* vanadium trialuminide (I4/mmm, #139), native vanadium interstitial, D022 structure: LAK + defect scattering theory (remark: not checked against measurements; only the initial slope, as a whole at.% may add far less; may not be converged with the cell's size; a host atom left its site as it relaxed) residual resistivity in the dilute limit (averaged over directions) 443 μΩ cm per at.%
* Si–H bond-breaking reaction of the model silicon cluster Si(SiH3)F2-H with OH⁻ in water, 3 further explicit waters, etchant at 1 mol/L, an alternative to the lowest path found, associative path: PBE0-D3(BJ)/SMD//B3LYP-D4 (remark: this method missed its lab check; rough, as a constrained structure stands in for a saddle) Gibbs energy barrier at 25 °C (largest rise from the reactants or any minimum reached first) 62.6 kJ/mol
* bare W(110) vs. amorphous Si3N4 (4.3 nm⁻² NH2, 4.3 nm⁻² NH), initial uptake of MoCl5 after the inhibitor (dimethylamino)trimethylsilane (100 Pa; a layer with a one-molecule gap in each cell wherever it stays), precursor at 10 Pa: transition-state theory on r2SCAN+rVV10 (no better than guessing on published processes) (remark: this method missed its lab check on sticking probabilities; first steps on ideal surfaces, not a film's selectivity; one patch of a glass that a learned potential made; the slab has a lower form; this approach missed its lab check on selectivity; uptake on Si3N4 may be too high; uptake on W(110) may be too high) log10 of the uptake rate on W(110) over that on Si3N4 (250 °C) 0.0, log10 of the uptake rate on W(110) over that on Si3N4 (400 °C) 0.1, log10 of the uptake rate on W(110) over that on Si3N4 (550 °C) 0.5
* amorphous indium gallium zinc oxide with an atomic ratio of In:Ga:Zn = 3:1:2, O atom (bonded to 2 In and 1 Zn; 2.56 Å from the defect) at an O vacancy (charge +2; the missing O was bonded to 3 In; nearest metals In at 2.1 Å, In at 2.2 Å, In at 2.6 Å, In at 2.7 Å and Zn at 3.6 Å): LAK on r2SCAN geometries (remark: such values missed their lab check; a learned potential made the glass) quadrupole coupling C_Q of ¹⁷O 4.55 MHz
* SiOCH, modeled as methylated amorphous SiO2 with 2.8 Si-CH3 and 1.4 OH per nm², reaction O-H* + Ru(dmbd)(CO)3 → O-Ru(CO)3(dmbd·H)* (Ru(dmbd)(CO)3 = tricarbonyl(2,3-dimethylbutadiene)ruthenium) at a full inhibitor layer of acetic acid (bound by AcOH + OH* → C2H3O2* + H2O; 0.7 per nm²), 1.45 nm² cell, gas at 10 Pa: transition-state theory on rev-vdW-DF2//r2SCAN+rVV10 (remark: not checked against measurements; an unconfirmed saddle; one patch of a glass that a learned potential made; the slab may have a lower form; with estimated vibrations) log10 of the rate constant of the reaction from the adsorbed state in s⁻¹ (250 °C) -9.7
* amorphous In-Zn oxide (In:Zn = 1:2), Zn atom (bonded to 4 O; 3.12 Å from the defect) at interstitial H (charge +1; as a hydroxyl; nearest metals Zn at 2.5 Å, In at 2.5 Å, In at 2.7 Å, In at 2.7 Å and In at 2.8 Å): r2SCAN (remark: not checked against measurements; a learned potential made the glass; without the cell's charged background, about 0.2 eV higher per unit of positive charge; with the core hole its sign may differ) initial-state Zn 1s binding-energy shift (relative to its element's mean in the defect-free film) 0.60 eV, initial-state Zn 1s binding-energy shift (relative to the same atom without the defect) 0.09 eV
* nickel at the coincidence-lattice interface of copper (111) with the (0001) face of β-phase Si3N4, one solute atom per 0.50 nm², matched at 9:1 surface cells, rotated by 0°, Si3N4 strained by -0.3% and -0.3%: RPBE (remark: the same calculation in r2SCAN missed its lab check; an idealized interface, with no sites tried inside the Si3N4; the conductor would break within itself first; the fracture surfaces are metastable; includes a transfer of charge that parted faces wouldn't have) Rice-Wang change in the work of separation per solute atom (negative if embrittling) (solute on the Si3N4 fracture surface) 0.87 eV
* CH3F adsorbed on N/Ti-terminated TiN(100): detailed balance with unit sticking on optB88-vdW//rev-vdW-DF2 (remark: the same calculation in rev-vdW-DF2 missed its lab check on binding energies) log10 of the desorption rate constant in s⁻¹ (200 °C) 10.7, log10 of the desorption rate constant in s⁻¹ (300 °C) 11.3, log10 of the desorption rate constant in s⁻¹ (400 °C) 11.8
* interstitial Sr in amorphous SiO2, charge +2, Fermi level at mid-gap, mean over cells' lowest sites: r2SCAN+rVV10 on r2SCAN geometries (remark: not checked against measurements; a learned potential made the glass) solution energy (against bulk Sr) -2.79 eV, solution energy (against a free Sr atom) -4.77 eV
* aqueous oxidation of the Si-H bond of Si(OSiH3)2(SiH3)-H (a cluster model of silicon's native oxide) by H2O2, 3 further explicit waters, etchant at 1 mol/L, multistep oxidation: PBE0-D3(BJ)/SMD//B3LYP-D4 (remark: this method missed its lab check) Gibbs energy barrier at 25 °C (largest rise from the reactants or any minimum reached first) 93.6 kJ/mol, log10 of the Eyring rate per bond in s⁻¹ (25 °C, 1 mol/L of etchant) -3.6
* hydrolysis of the Si–O bond in the SiO2 cluster model Si(OSiH3)(OH)2-OSiH3 by H2O in aqueous solution, 3 further explicit waters, in pure water, an alternative to the lowest path found, associative path: PBE0-D3(BJ)/SMD//B3LYP-D4 (remark: this method missed its lab check) Gibbs energy barrier at 25 °C (largest rise from the reactants or any minimum reached first) 87.9 kJ/mol
* the gas-phase reaction Zr(vinyl)Cl3 → ZrCl3 + vinyl: CCSD(T)//PBE0-D3(BJ) (remark: not checked against measurements) bond dissociation enthalpy at 298 K 329.4 kJ/mol
* gas-phase reaction InMe(OH)2 → In(OH)2 + Me: a collision-limit estimate on r2SCAN-D4//PBE0-D3(BJ) (remark: not checked against measurements) log10 of an upper bound on the high-pressure rate constant in s⁻¹ (200 °C) -7.9, log10 of an upper bound on the high-pressure rate constant in s⁻¹ (300 °C) -3.4, log10 of an upper bound on the high-pressure rate constant in s⁻¹ (400 °C) -0.3
* amorphous indium gallium zinc oxide with an atomic ratio of In:Ga:Zn = 4:1:1, Ga atom (bonded to 4 O; 2.85 Å from the defect) at an O vacancy holding one H (charge -1; as H on metal; the missing O was bonded to 1 In and 2 Ga; nearest metals Zn at 1.7 Å, In at 1.8 Å, In at 2.3 Å, In at 2.4 Å and Ga at 3.5 Å): r2SCAN (remark: not checked against measurements; a learned potential made the glass; metals trap two of the electrons, and in HSE06 such forms are almost never as stable as charge +1; without the cell's charged background, about 0.2 eV higher per unit of positive charge; with the core hole its sign may differ) initial-state Ga 1s binding-energy shift (relative to its element's mean in the defect-free film) -0.14 eV, initial-state Ga 1s binding-energy shift (relative to the same atom without the defect) -0.20 eV
* silicon, C-C pair (C_i–C_Si), charge -1, spin 1/2, about C2v symmetry, nucleus: C with 1 C at 1.44 Å and 2 Si at 1.89 Å, part of the defect and with the most spin: r2SCAN on HSE06 geometries net spin on the atom (in its Voronoi cell) 0.593 electrons
* 5-layer stack of BN in Ab Ca Ab Ca Ab stacking, sites lettered from the bottom, anions in capitals: r2SCAN+rVV10 (remark: not checked against measurements) mean electrostatic potential at layer 5's atoms minus layer 4's (from the bottom) 90.2 mV, electron transfer upward from layer 4 to layer 5 -2.98 ×10¹² cm⁻²
* Σ3 [1-10] (774)_1/(558)_2 asymmetric tilt boundary in a bcc Nb bicrystal: r2SCAN (remark: not checked against measurements; the work of separation may be too high; may not be converged; may depend on the cell's size) work of separation 3.80 J/m²
* process NH3 + Hf(OH)3(OHf(OH)3) → Hf(OH)3(NH2) + Hf(OH)4 in the aqueous phase, undissociated molecules at 1 mol/L in pure water, no explicit solvent: ωB97M-V/C-PCM//B3LYP-D4 (remark: checked against only a few measurements) Gibbs energy of reaction at 25 °C 99.2 kJ/mol
* free-standing (111) slab of polar orthorhombic (Pca21) ZrO2 with 5 cation layers, polar axis c, in-plane lattice relaxed, with areas as cut, bare: LDA on r2SCAN+rVV10 geometries (remark: not checked against measurements; includes the effect of the field from its faces' net charge) excess energy per surface area (mean of both faces, relative to the crystal) 1.452 J/m², energy relative to the bulk monoclinic (P21/c) phase 454.7 meV per cation
* a single Cu adatom on two layers of pseudomorphic Ir on Rh(111): r2SCAN+rVV10 (remark: this method missed its lab check on metal adatoms; the program warned about an electronic state; the slab's magnetism may be an artefact; the added element's arrangement is assumed) adsorption energy from the free atom (negative if bound) -3.706 eV
* bcc Ta(110)/fcc Cu(111) interface, listed from the bottom up, matched at 10:14 surface cells, strained by up to 1.6%, each crystal's close-packed rows turned from the last one's by 9°: r2SCAN (remark: an idealized interface) net Bader charge per area of the lower Ta 3.9 e/nm², net Bader charge per area of the upper Cu -3.9 e/nm²
* Ag2K (P6_3/mmc, #194), r2SCAN structure: HSE06 + Boltzmann transport with a constant mean free path (remark: not checked against measurements) transverse orbital magnetoresistance Δρ/ρ (averaged over three axes, with field times mean free path at 100 T nm) 1.1 %, transverse orbital magnetoresistance Δρ/ρ (averaged over three axes, with field times mean free path at 1000 T nm) 34 %, longitudinal orbital magnetoresistance Δρ/ρ (averaged over three axes, with field times mean free path at 100 T nm) 0.32 %, longitudinal orbital magnetoresistance Δρ/ρ (averaged over three axes, with field times mean free path at 1000 T nm) 8.6 %
* single V atom on freestanding pristine monolayer InSe, where it lands: r2SCAN+rVV10 (remark: the spin state depends on the k-mesh) Hirshfeld moment of V 3.49 μB, net spin moment 5 μB
* amorphous form of InGaZnO4, Zn atom (bonded to 5 O; 3.89 Å from the defect) at an O vacancy (charge 0; the missing O was bonded to 1 In, 1 Ga and 2 Zn; nearest metals Zn at 1.5 Å, Ga at 2.0 Å, Zn at 2.3 Å, In at 2.9 Å and Ga at 3.3 Å): HSE06 on r2SCAN geometries (remark: such values missed their lab check; a learned potential made the glass) quadrupole coupling C_Q of ⁶⁷Zn 13.8 MHz
* free-standing (0001) film of 4 cation layers cut from layered hexagonal (P63/mmc) AlN, indexed on a 3.3 × 3.3 × 4.1 Å cell, bare: one-shot HSE06 on r2SCAN+rVV10 orbitals and geometries (remark: not checked against measurements; the k-mesh can miss a band edge) electron affinity (from the bulk band edge, mean of both faces) 0.82 eV
* cobalt disilicide (100) surface (Fm-3m, #225), fluorite-type structure, 15.9 Å slab, relaxed in the 1×1 cell, cut between atomic planes 1.33 Å apart, with Co outermost on one side and Si on the other, on the side cut with Si outermost, for the outermost Si atom: r2SCAN (remark: r2SCAN probably overstates the clean faces' magnetism) outward displacement from the bulk site -0.03 Å, lateral displacement from the bulk site 0.00 Å, Bader charge 0.27 e, shortest Si-Co distance 2.278 Å, atomic magnetic moment 0.00 μB
* gaseous RuCl2(CO)2, name: dicarbonyldichlororuthenium: binary-encounter-Bethe (BEB) theory on Hartree-Fock orbitals with an ωB97M-V threshold (remark: not checked against measurements; Hartree-Fock's electronic state may differ from DFT's) electron-impact ionization rate coefficient (Maxwellian electrons, kT = 2 eV) 3.6e-16 m³/s, electron-impact ionization rate coefficient (Maxwellian electrons, kT = 3 eV) 2.9e-15 m³/s, electron-impact ionization rate coefficient (Maxwellian electrons, kT = 5 eV) 1.9e-14 m³/s, electron-impact ionization rate coefficient (Maxwellian electrons, kT = 10 eV) 1e-13 m³/s
* zinc(II) oxide (P6_3mc, #186), wurtzite structure, in shear on (11-22) along [-1-123], other stresses relaxed: RPBE true shear stress (at 21% shear strain) 7.52 GPa, true shear stress (at 24.5% shear strain) 7.84 GPa, true shear stress (at 28% shear strain) 7.72 GPa, true shear stress (at 31.5% shear strain) 7.00 GPa
* the gas-phase dissociative ionization e⁻ + BBr2(SH) → BBr(SH) + Br⁺ + 2 e⁻: B2GP-PLYP-D3(BJ)//ωB97X-D3(BJ) (remark: not checked against measurements) thermochemical threshold energy at 0 K 15.86 eV
* clean (0001) surface of ruthenium, reaction Hf(OtBu)4 → C16H35HfO4* + H* (by C-H scission; Hf(OtBu)4 = tetrakis(tert-butoxo)hafnium), 1.57 nm² cell: r2SCAN+rVV10 (remark: not checked against measurements) reaction energy (from the separated reactants to the adsorbed products) -3.14 eV
* gaseous GaCl2(OiPr), name: dichloro(isopropoxo)gallium: ωB97X-D3(BJ) Hirshfeld charge on the Ga atom 0.57 e, least positive Hirshfeld charge on one Cl atom -0.20 e, most positive Hirshfeld charge on one Cl atom -0.18 e, Hirshfeld charge on the isopropoxo ligand -0.19 e
* the gas-phase dissociative electron attachment e⁻ + Co(O)H → CoH + O⁻: PBE0-D3(BJ)//ωB97X-D3(BJ) (remark: not checked against measurements) thermochemical threshold energy at 0 K 2.50 eV